DFT results

At the scalar-relativistic r2SCAN level, an isolated pair of neutral Ar and Pt atoms (lowest electronic state found) shows an E(HOMO) at a distance of 1.3 Å of -5.85 eV, an E(HOMO) at a distance of 1.4 Å of -5.81 eV, an E(HOMO) at a distance of 1.5 Å of -5.82 eV, an E(HOMO) at a distance of 1.6 Å of -5.82 eV, an E(HOMO) at a distance of 1.8 Å of -5.47 eV and an E(HOMO) at a distance of 2 Å of -4.97 eV.
According to hybrid DFT (HSE06), a vacancy of O in cubic Y2O3 in Ia-3 (net spin 1 μB at charge +1 and 0 μB at charge 0) (remark: the host also self-traps holes; such values missed their lab check) has an emission FWHM at 0 K for hole capture in charge state 0 of 0.47 eV.
According to HSE06-D3//r2SCAN+rVV10, HBr on clean In0.5Ga0.5As(110) (0.69 intact molecules per nm²) (remark: the same calculation in r2SCAN+rVV10 missed its lab check; the alloy is an ordered stand-in; at best metastable, as a reacted form is lower in r2SCAN+rVV10) has an E_ads (negative for stable adsorption) of -0.49 eV.
At the PBEsol on HSE06 geometries level, the F_N–Vac_Ga complex in wurtzite gallium mononitride (charge +1, spin 1, about Cs symmetry, nucleus: Ga with 4 N at 1.93 to 1.94 Å, 1.93 Å from the atom with the most spin, mean of 2 alike) (remark: the ground state is unsure; the isotropic part lacks core polarization) shows an isotropic hf interaction constant a of ⁶⁹Ga of -39.4 MHz and a dipolar hyperfine coupling T(⁶⁹Ga) (A∥ = A_iso + 2T) of 1.96 MHz.
At the r2SCAN+rVV10 level, an isolated slab with 6 metal-atom layers built from bulk antipolar Pbca HfO2 in the (001) orientation (+3% biaxially strained bare slab, indexed to a 10.0 × 5.2 × 5.0 Å cell) (remark: the same calculation in HSE06 missed its lab check; the k-mesh can miss a band edge) shows an ionization energy from the bulk VBM averaged over both surfaces of 8.35 eV.
According to r2SCAN+rVV10 with HSE06 band edges, Ga on Al's site in AlSb in F-43m (in the growth that favours it most, with chemical potentials relative to the elements of -0.41 eV for Ga and -0.48 eV for Al) (remark: the defect may not keep this charge in a larger cell; not checked against measurements) has a formation energy at the VBM for charge state -1 of 2.15 eV.
At the DFT (r2SCAN) level, Sn on Ga's site next to a vacancy of Zn in InGaZnO4 in P2/m (Ga and Zn ordered in rows, charge -1, atom: Sn with 5 O at 1.96 to 2.05 Å, part of the defect) shows a ground-state partial charge on tin from Bader analysis of 2.45 e.
According to r2SCAN with semicore states, an O atom (bonded to 3 Ga at 1.80 to 1.93 Å) in amorphous In-Ga-Zn oxide (In:Ga:Zn = 1:4:1) (defect-free, quenched sample 2) (remark: such values missed their lab check; a learned potential made the glass) has a C_Q (e²qQ/h) of ¹⁷O of 4.13 MHz.
At the r2SCAN+rVV10//rev-vdW-DF2 level, the reaction SiOC(CH3)(CHC(CH3)(O))* → acac* + Si* on Ni/Si-terminated NiSi(010) (axes b < a < c) (acac: acetylacetonate) (remark: the same calculation in rev-vdW-DF2 missed its lab check) shows an activation barrier relative to the adsorbed reactant of 0.99 eV.
According to HSE06-D3(BJ)//r2SCAN+rVV10, the reaction GaMe3 → GaMe2* + Me* (GaMe3 = trimethylgallium) on a-Al2O3 slab with 7.2 surface OH per nm² (lateral cell area: 1.11 nm²) (remark: not checked against measurements; one patch of a glass that a learned potential made; other bonds change too; the slab has a lower form) has a reaction energy with the products still adsorbed, referenced to the separated reactants of -0.67 eV.
According to RPBE//r2SCAN+rVV10, the reaction CH3Cl(g) → CH3* + Cl* (dissociative adsorption) at two neighbouring top atoms (bare C and bare C) on 4H-SiC (000-1) surface with the remaining sites H-covered (0.98 nm² slab cell) (remark: r2SCAN+rVV10 missed its lab check on barriers; a higher saddle may lie on the way; a spin crossing wasn't calculated) has a barrier height referenced to the adsorbed state of 1.21 eV, a relative energy of the transition state (zero = separated reactants) of 1.27 eV, a reverse activation energy of 3.94 eV and an overall barrier height, largest energy difference between any state and a later, higher one of 1.27 eV.
According to DFT (r2SCAN), the Σ9 (221)[1-10] symmetric tilt grain boundary in diamond-cubic Si (remark: from thin grains and few k-points, so it can be tenths of an eV off) has an E_HO − E_VBM(bulk) of -0.06 eV and a lowest unoccupied state relative to the bulk CB minimum of 0.08 eV.
According to transition-state theory on r2SCAN+rVV10, the reaction O-H* + Ru(EtCp)2 → O-Ru(EtCp)* + EtCpH (Ru(EtCp)2 = bis(ethylcyclopentadienyl)ruthenium) at a full inhibitor layer of 2,2,6,6-tetramethyl-3,5-heptanedione (enol) (bound by Hthd + OH* → C11H19O2* + H2O; 1.4 per nm²), less one molecule per cell, on a-SiO2 slab with 4.1 surface OH per nm² (in-plane cell area 1.45 nm², pressure of the gas 10 Pa) (remark: not checked against measurements; one patch of a glass that a learned potential made; the slab has a lower form; with estimated vibrations) has an Arrhenius activation energy of the reaction from the adsorbed state at 250 °C of 1.51 eV, a base-10 logarithm of the Arrhenius A factor for reaction from the adsorbed precursor state in s⁻¹ at 250 °C of 13.2, a log10 of the first-order rate constant for reaction of the adsorbed species, in s⁻¹, at 250 °C of -1.3, a lg(k_rev/s⁻¹), T = 250 °C of 4.5, an Arrhenius desorption energy E_des of the gaseous product, T = 250 °C of 2.07 eV and a log10 of the prefactor of desorption of the gaseous product in s⁻¹ at 250 °C of 15.6.
At the RPBE on r2SCAN geometries level, Co_i migration in hexagonal Ta2AlC in P6_3/mmc, #194 (remark: not checked against measurements) shows a migration energy in the (001) plane of 0.70 eV, an upper-bound activation energy for migration in three dimensions of 6.17 eV and a formation energy of the highest transition state for Co migration, referenced to bulk Co of 1.37 eV.
According to rev-vdW-DF2, the surface-bound C atom on the Si-terminated TaSi2(10-12) slab (C areal density 1.0 nm⁻², minimum-energy site) has a Δz of C from the topmost clean-surface atoms (positive outward) of 0.18 Å, a d_min(C–Si) of 1.86 Å, a d_min(C–Ta) of 2.24 Å and a Bader charge on C of -2.16 e.
At the r2SCAN+rVV10 level, a free-standing (01-11) film of 4 cation layers cut from hexagonal (P-3m1) La2O3 (Miller indices referred to a 3.9 × 3.9 × 6.1 Å cell, clean surface) (remark: this method missed its lab check) shows a surface relaxation of the metal-layer spacing d_1,2 compared with the bulk crystal (first layer outermost, mean of both surfaces) of -1.6 % and a surface relaxation of the metal-layer spacing d_2,3 compared with the bulk crystal (first layer outermost, mean of both surfaces) of 1.6 %.
According to HSE06 + transition-state theory with a kT/h prefactor, a regular Si-Si bond near the interface of Si4O5N2 on Si(001) (1.0 Å into the Si from interface 1, total charge 0, reaction: Si-Si + H2O → Si-OH + H-Si) (remark: one path at one site in one model; not checked against measurements) has a base-10 logarithm of the zero-point-corrected forward rate in s⁻¹ at 125 °C of -12.3, a base-10 logarithm of the zero-point-corrected forward rate in s⁻¹ at 400 °C of -1.7, a log10 of the reverse-reaction rate per second with zero-point vibrational energy correction, 125 °C of -9.6 and a log10 of the reverse-reaction rate per second with zero-point vibrational energy correction, 400 °C of -0.2.
At the DFT (r2SCAN) level, an In atom (bonded to 6 O at 2.05 to 2.36 Å) in amorphous In-Ga-Zn oxide (In:Ga:Zn = 3:1:2) (defect-free, quenched sample 2) (remark: such values missed their lab check, which had only other elements; a learned potential made the glass) shows a ¹¹⁵In NMR quadrupolar coupling parameter C_Q of -232 MHz and an EFG asymmetry parameter η of 0.82.
At the rev-vdW-DF2 level, SiCl3CH3* → SiCl2CH3* + Cl* on Ru(0001) (remark: not checked against measurements) shows an energy of reaction with all species adsorbed separately of -2.22 eV.
At the PBE0-D3(BJ) level, gaseous InH3(AsH3) shows a central-atom-to-ligand In-H distance of 1.731 Å, a central-atom-to-ligand In-As distance of 2.897 Å, an intrinsic atomic orbital (IAO) charge of the central In atom of 0.32 e and a Bader partial charge on the In centre of 1.04 e.
At the transition-state theory on PBEsol with r2SCAN+rVV10's prefactor level, a single Ir adatom on Ir(111) with 25% of the surface-layer atoms replaced by Au (remark: not checked against measurements; the added element's arrangement is assumed; the prefactor is assumed, and may be tenfold off) shows an adatom-surface atom exchange rate per path at 25 °C of 3.8e-14 s⁻¹, an adatom-surface atom exchange rate per path at 100 °C of 6e-09 s⁻¹, an adatom-surface atom exchange rate per path at 250 °C of 0.0050 s⁻¹ and an adatom-surface atom exchange rate per path at 400 °C of 9.6 s⁻¹.
At the harmonic transition-state theory on rev-vdW-DF2 level, the reaction CH3CH(O)CH2NCH2(a) → CH3CH(O)CH2NCH(a) + H(a) on δ-Ni2Si(100), Ni termination, b < a < c axis convention (remark: this method missed its lab check on barriers) shows a 200 °C forward rate constant, log10(k/s⁻¹) of 9.2, a 300 °C forward rate constant, log10(k/s⁻¹) of 9.8, a 400 °C forward rate constant, log10(k/s⁻¹) of 10.2 and a log10 k_b (s⁻¹ per site, unit coverages) at 300 °C of 9.7.
At the hybrid DFT (HSE06) level, wurtzite AlN with La on 16.7% of the cation sites, with the dopants filling whole columns along c (stress-free, Al40La8N48 cell) (remark: this method missed its lab check) shows a calculated energy gap (counting any defect levels) of 3.74 eV.
At the HSE06-D3(BJ)//r2SCAN+rVV10 level, the reaction In(CF3COO)* + CF3COOH(g) → In(CF3COO)2* + H* (on O) at a top In atom (originally bonded to 5 O) on pristine bixbyite In2O3(111) surface (lateral cell area of 1.78 nm²) (remark: not checked against measurements; a state may be metastable) shows a reaction energy of the ligand's uptake of -1.06 eV.
At the B2GP-PLYP-D3(BJ)//ωB97X-D3(BJ) level, the gas-phase ion-pair formation e⁻ + MoO2(Me-amd) → MoO2⁻ + Me-amd⁺ (rearranged) + e⁻ (Me-amd: N,N'-dimethylacetamidinato) (remark: not checked against measurements) shows a reaction threshold energy from thermochemistry at 0 K of 11.51 eV.
According to ωB97M-V//ωB97X-D3(BJ), gaseous Ni(OMe)2 (name: dimethoxonickel) (remark: spin-contaminated) has an O 2p character of the orbital vacated on vertical ionization of 70 %, a Ni 3d character of the orbital vacated on vertical ionization of 15 %, a H 1s character of the orbital vacated on vertical ionization of 11 % and an RMS radius of the orbital vacated by vertical ionization of 1.5 Å.
According to one-shot HSE06 on r2SCAN+rVV10 orbitals and geometries, a vacuum-separated ZrO2 (101) slab containing 5 cation planes and constructed from the tetragonal structure (space group P42/nmc) (indexed in a 3.6 × 3.6 × 5.2 Å basis, double-sided HCl adsorption, 3 per side per 45 Å² cell) (remark: not checked against measurements; sensitive to the arrangement of H; the k-mesh can miss a band edge) has a mean electron affinity χ of the two faces, referenced to the bulk conduction band minimum of 3.39 eV.
According to transition-state theory on r2SCAN-D4//PBE0-D3(BJ), the gas-phase reaction B(OMe)3 + H2S → B(OMe)2(SH) + MeOH (remark: not checked against measurements; the barrier from the reactants' complex may be much higher) has a log10 of the rate per molecule in s⁻¹ at a co-reactant partial pressure of 100 Pa and 200 °C of -9.0, a log10 of the rate per molecule in s⁻¹ at a co-reactant partial pressure of 100 Pa and 300 °C of -6.9 and a log10 of the rate per molecule in s⁻¹ at a co-reactant partial pressure of 100 Pa and 400 °C of -5.4.
At the PBE0-D3(BJ)/SMD//B3LYP-D4 with 12 explicit outer waters level, the aqueous half-reaction [Fe(C4H4O6)(H2O)4]⁺ + e⁻ ⇌ [Fe(C4H4O6)(H2O)3] + H2O (ligand, in any protonation state: L-tartrate) (remark: the method's mean absolute error on like measurements is 0.19 V) shows a standard reduction potential E° versus the standard hydrogen electrode of 0.85 V.
According to B2GP-PLYP-D3(BJ)//ωB97X-D3(BJ), gaseous TaEtCl (name: chloro(ethyl)tantalum) (remark: not checked against measurements; a ground state's spin is unsure) has a vertical ionisation energy (VIE) of 7.21 eV, an ionization energy (adiabatic, cation rearranged) of 6.93 eV, an electron affinity (vertical) of 0.74 eV, an adiabatic electron affinity E_ea of 0.75 eV and an anion VDE of 1.25 eV.
According to DFT (PBEsol), Y-doped wurtzite AlN with Y on 8.33% of cation sites ((0001)-oriented film at -1% biaxial strain, single Al44Y4N48 special quasirandom structure) (remark: the same calculation in r2SCAN+rVV10 missed its lab check) has an ε∞ (E ⊥ c) of 4.83 and an ε_zz^∞ (z ∥ c) of 5.05.
At the LAK on r2SCAN geometries level, an In atom (bonded to 5 O; 2.80 Å from the defect) at interstitial H (charge -1; as a hydroxyl; nearest metals In at 2.4 Å, In at 2.7 Å, In at 2.7 Å, In at 2.8 Å and In at 3.0 Å) in a-InGaO (In:Ga = 1:2) (remark: such values missed their lab check, which had only other elements; a learned potential made the glass; it may ionize in a larger cell; metals trap two of the electrons, and in HSE06 such forms are almost never as stable as charge +1; includes a lasting rearrangement of the glass) shows a ¹¹⁵In NMR quadrupolar coupling parameter C_Q of -144 MHz.